r2SCAN ΔSCF on r2SCAN+rVV10 geometries predicts that a Si atom (in Cl2HSi; bonded to H and 2 Cl, and to 4 W of the surface) of reacted SiHCl3 (split into Cl2HSi (on W) and Cl (on W)) on adsorbate-free W (110) facet (0.88 nm⁻² coverage) (remark: not checked against measurements; other products may be lower) has an EB(Si 2p3/2) + φ(adsorbate-free surface) − EB(Si 2p3/2 of gaseous SiHCl3, site bonded to H and 3 Cl) of -4.06 eV, an initial-state part of the Si 2p3/2 shift (relative to Si bonded to H and 3 Cl in gaseous SiHCl3, after adding the adsorbate-free surface's work function) of -0.74 eV and a final-state (screening) part of the Si 2p3/2 shift (relative to Si bonded to H and 3 Cl in gaseous SiHCl3, after adding the adsorbate-free surface's work function) of -3.32 eV.

LAK on r2SCAN geometries gives an O atom (bonded to 2 Ga and 1 Zn; 3.23 Å from the defect) at interstitial H (charge -1; as H on metal; nearest metals Ga at 1.6 Å, Zn at 2.3 Å, Zn at 2.5 Å, In at 3.1 Å and Ga at 3.1 Å) in amorphous InGaZnO4 cooled from the melt at 270 K/ps (remark: such values missed their lab check; a learned potential made the glass; usually not the lowest form at this charge) a C_Q(¹⁷O) of 5.29 MHz.

DFT (PBEsol) gives wurtzite AlN with Si on 6.25% of the cation sites and compensating vacancies on 2.08% of the cation sites ((0001) film at -2% biaxial strain, one quasi-random Al44Si3N48 cell) (remark: the same calculation in r2SCAN+rVV10 missed its lab check) a square of the thickness-mode electromechanical coupling factor kt of 4.4 %.

ωB97X-D3(BJ) predicts that the gas-phase ligand exchange MoBr4 + Si2H6 → MoHBr3 + SiH3SiH2Br has a molar reaction entropy ΔrS at T = 298 K and p = 1 bar of 34.2 J/(mol K) and a zero-point energy correction to the reaction enthalpy of -0.4 kJ mol⁻¹.

PBEsol ΔSCF on r2SCAN geometries predicts that a Zr atom (bonded to 5 O at 2.04 to 2.15 Å and 2 Pt at 2.83 to 3.41 Å; 2.5 Å into the amorphous ZrO2 from the electrode's outer plane) in a stack of amorphous ZrO2 between Pt(111) electrodes (remark: atoms' shifts narrowly missed their lab check; one small model of the interface; the oxide's binding energies are probably too high) has a Zr 3d binding-energy shift from gaseous ZrF4 (Fermi-level reference for the solid, vacuum-level reference for the gas) of -10.13 eV.

RPBE predicts that a 6-atom Rh cluster on Cu(111) (unreacted with the surface) (remark: the same calculation in r2SCAN+rVV10 missed its lab check; the program warned about an electronic state) has an energy of the heaped or upright form less the flat-lying form of 0.93 eV.

r2SCAN+rVV10 predicts that the band of the rock of NH2 bonded to Si (one mode per cell) at the reacting site after the step N-MoCl4* + NH3 → N-MoCl3(NH2)* + HCl (earlier: MoCl5 binds at N-H and loses Cl as HCl; one surface proton had also moved) on β-Si3N4(0001) with 6.0 NH2 and 6.0 NH per nm² (1.5 nm² cell) (remark: such values missed their lab check in r2SCAN+rVV10; the product may have lower forms; less sure, as it couples to atoms that were held) has a harmonic vibrational frequency of 863 cm^-1 and a harmonic band position after H → D exchange of 652 cm^-1.

r2SCAN+rVV10//PBE0-D3(BJ) predicts that the gas-phase reaction RhF4 → RhF3 + F (remark: not checked against measurements) has a ΔHr(T = 298 K) of 333.5 kJ mol⁻¹.

transition-state theory on HSE06-D3(BJ)//r2SCAN+rVV10 gives the etch step Cl2(g) → Cl (on 1 Hf and 1 O) + Cl (on 1 Hf) (Cl2 breaking its Cl-Cl bond) on bare amorphous HfO2 (1.19 nm² cell) (remark: not checked against measurements; one patch of a glass that a learned potential made) a log10(k/s⁻¹) from the adsorbed state at 25 °C of 10.7, a log10(k/s⁻¹) from the adsorbed state at 250 °C of 11.3 and a log10(k/s⁻¹) from the adsorbed state at 600 °C of 11.7.

HISS gives a-HfO2/a-In2O3 interface with a nearby oxygen vacancy (0.3 Å into the amorphous In2O3 from interface 2, total charge +1, reaction: H in the O vacancy → the vacancy + H on a nearby anion) (remark: one path at one site in one model; not checked against measurements) an Ea (forward) of 1.79 eV.

r2SCAN meta-GGA predicts that the H_i–Al_Hf pair in ordered Hf0.5Zr0.5O2 [Pc, #7] (polar orthorhombic phase, Hf and Zr in alternate (001) planes, charge -2, C1 symmetry, local vibrational mode: the highest of 3) has a harmonic frequency of 1550 cm^-1, a harmonic frequency calculated in the 96-atom host supercell with one k-point of 1537 cm^-1 and a harmonic vibrational frequency of the deuterated defect (H → D) of 1110 cm^-1.

HSE06 hybrid DFT predicts that B on Si's site in zinc-blende GeSi [F-43m] (with the pure elements as reservoirs) (remark: not checked against measurements) has a defect formation energy at mid-gap of 0.76 eV, a preferred defect charge q with the electron chemical potential at mid-gap of -1 e and a defect formation energy ΔHD,q (q = -1, EF = EV) of 1.31 eV.